{"compound": "Si substituting for Mo at the (211) twin boundary in C11b MoSi2", "system": "substituting on the most open Mo site, one antisite atom per 0.85 nm²", "method": "DFT-r2SCAN", "remark": "not checked against measurements", "impurity segregation energy with respect to a substitutional lattice site in bulk MoSi2 (negative if bound) [eV]": -1.88}